wurtzite GaN, defect pair of Ga-site Fe and a N-site vacancy, overall spin moment 4 μB when the defect charge is 0, 3 μB when it is -1
functional: r2SCAN
remark: such energies were too low in their lab check
vertical photoionization energy (electron release from charge -1): 1.37 eV
vertical emission energy if radiative (hole capture at charge -1): 1.00 eV

rutile (TiO₂), Ti-site Mn, overall spin moment 4 μB when the defect charge is +1, 3 μB when it is 0
functional: HSE06
remark: the same atoms are lower as another defect; depends on the cell's size; the host also self-traps holes; such energies were too low in their lab check
vertical photoionization energy (hole release from charge +1): 1.46 eV